First-principles data

## interstitial Zn near the interface of amorphous HfO2 on amorphous InGaZn4O7, 3.9 Å into the amorphous InGaZn4O7 from interface 2, bonded to 4 O at charge +2, Fermi level at the VBM of amorphous InGaZn4O7, against hcp Zn
HISS results
remark: one site in one model; the defect moves or rebonds away from this site; a hybrid's energy for a metal is a doubtful reference; not checked against measurements
defect formation energy in charge state +2: -6.52 eV

## Ru_4 on TiN(111):NH, with NH in all sites of the next N layer, lowest total energy among the structures sampled, no cluster-surface reaction
RPBE results
remark: the same calculation in r2SCAN+rVV10 missed its lab check; a much lower form counts as reacted only by a slightly stretched bond; the intact adatom is only metastable; rests on an intact structure that is metastable against reacting with the surface; an idealized termination
binding energy of one atom to the rest of the adsorbed cluster, relative to an isolated adatom (positive if bound): 1.56 eV

## the reaction SiH2I2* → SiHI2* + H* on Si-terminated IrSi(011) (axes b < a < c) precovered with 19.1 Ir per nm², 1.57 nm² cell
harmonic transition-state theory on r²SCAN+rVV10//rev-vdW-DF2 results
remark: the same calculation in rev-vdW-DF2 missed its lab check on clean surfaces' barriers; it may split as it lands; the saddle has no imaginary mode on a rigid slab; the surface itself rearranges
decadic logarithm of the forward rate coefficient in s⁻¹ at 200 °C: 9.9
decadic logarithm of the forward rate coefficient in s⁻¹ at 300 °C: 10.3
decadic logarithm of the forward rate coefficient in s⁻¹ at 400 °C: 10.6

## wz-GaN:Sr,Ge with 16.7% Sr and 16.7% Ge as percentages of all cation sites, no applied stress, one quasirandom Ga32Sr8Ge8N48 supercell, lowest-energy route found for polarity inversion of 48 f.u., path unconstrained
HSE06 on r²SCAN+rVV10 geometries results
calculated bandgap (at the transition state): 1.7 eV

## ordered Hf0.5Zr0.5O2 [Pc], point defect Co_Hf, polar orthorhombic phase, Hf and Zr in alternate (001) planes, charge -3, spin 1, about C1 symmetry, nucleus: Hf with 8 O at 2.03 to 2.88 Å, 4.7 Å from the atom with the most spin
r²SCAN on HSE06 geometries results
remark: hardly checked against measurements for such a metal; the isotropic part lacks core polarization
isotropic component of the ¹⁷⁷Hf hyperfine tensor: -0.74 MHz
¹⁷⁷Hf anisotropic hyperfine parameter b (A∥ = a + 2b): 0.05 MHz

## ferroelectric o-phase (Pca21) ZrO2 (001) layer between two grounded Zr-terminated ZrN (111) contacts, thickness: 8 cation planes, electrodes: ZrN (B1) strained to the film, model: abrupt single-domain, P reference: cubic fluorite
r²SCAN+rVV10 results
remark: the same calculation in HSE06 missed its lab check; the electrode is strained by up to 6.2%; a band edge is near the Fermi level in r2SCAN+rVV10, so carriers may spill into the film; electrons in the film probably pin an interface's barrier
Φn (P pointing away from the interface): 0.77 eV
n-type Schottky barrier with polarisation pointing towards the interface: 0.16 eV

## H loss from CoH(PF3)4* to give Co(PF3)4* and H* on the Si-terminated (111) facet of CoSi2 already carrying 5.4 Cl adatoms per nm², 1.49 nm² surface supercell
optB88-vdW//rev-vdW-DF2 results
remark: the same calculation in rev-vdW-DF2 missed its lab check on clean surfaces' barriers; only an estimate, as no saddle converged
activation energy from the adsorbed reactant: 0.55 eV
energy of the activated complex relative to the reactant in the gas phase: -0.47 eV
ETS(covered) − ETS(clean), both relative to the gas phase: -0.60 eV

## NiCl2 adsorbed on Si-terminated NiSi2(111) precovered with 15.6 Si per nm², 1.15 nm² cell
RPBE//rev-vdW-DF2 results
remark: the same calculation in rev-vdW-DF2 missed its lab check on clean surfaces; an adsorbed state may be short-lived; it may split as it lands
E_ads (negative if bound): -2.14 eV
weakening of adsorption relative to the clean surface (positive if weaker): 0.00 eV

## RuSi [Pm-3m], in biaxial tension in (110), equal strains in the plane, free along its normal
RPBE results
remark: not checked against measurements; in r2SCAN an instability sets in before the peak
ideal biaxial strength (first maximum of the true stress): 22.0 GPa
biaxial engineering strain at peak stress: 12 %

## amorphous Ga2O3, O atom (bonded to 3 Ga at 1.85 to 2.21 Å), defect-free, quenched sample 5
HSE06 on r²SCAN geometries results
remark: such values missed their lab check; a learned potential made the glass
¹⁷O C_Q: 6.97 MHz

## TiAl3 [I4/mmm], free-standing [110] nanowire (d = 0.94 nm), D022, Al18Ti6 per repeat unit (24 atoms), T = 300 K, conduction along the nanowire axis
RPBE on rescaled r²SCAN geometries results
remark: not checked against measurements
ballistic Landauer conductance: 3.04 G₀
area-normalized ballistic conductance: 0.330 ×10¹⁵ S/m²
ballistic conductance per area normalized to the bulk value: 0.690
relative conductivity σ/σ_bulk (constant-τ approximation, same τ for both): 0.375
G↑/(G↑ + G↓) in the ballistic limit (↑ = majority spin): 34 %

## clean (-111)-oriented monoclinic HfO2 surface, C atom (bonded to O and 2 C, and to O of the surface) of intact adsorbed acetone, adsorbate coverage of 0.76 per nm²
r²SCAN ΔSCF on r²SCAN+rVV10 geometries results
remark: its lab check passed, but had no case like this; a bond of the surface opens
BE(C 1s) relative to E_vac of the surface prior to adsorption (single-line experimental calibration): 292.71 eV